Calculated properties

compound & system & theory & remark & result \\
\hline
SnS-type SnTe monolayer & at +1% biaxial strain, in a form with no polar shift, on the polar form's lattice & r2SCAN & not checked against measurements & energy relative to the polar form 60.43 meV per 4-atom cell \\
an SnS-type monolayer of GeSe & at +4% biaxial strain, in a form with the polar displacement turned along the zigzag axis, on the polar form's lattice & r2SCAN & not checked against measurements & energy relative to the polar form 828.66 meV per 4-atom cell \\
an SnS-type monolayer of GeS & at -2% strain along the zigzag axis with the other axis held, in a form with no polar shift, on the polar form's lattice & LDA & not checked against measurements & energy relative to the polar form 82.97 meV per 4-atom cell \\
an SnS-type monolayer of SnS & second-lowest form kept from a search in a 2×2 cell, on the polar form's lattice, space group Pc & r²SCAN+rVV10 & not checked against measurements; only roughly relaxed, and may have returned to the polar or another known form & energy relative to the polar form 29.00 meV per 4-atom cell; magnitude of the electrostatic potential step across it 0.000 V; thickness between its outer atomic planes 2.96 Å \\
SnS-type SnSe monolayer & in a form with no polar shift, on the polar form's lattice & r²SCAN+rVV10 & not checked against measurements & energy relative to the polar form 77.41 meV per 4-atom cell \\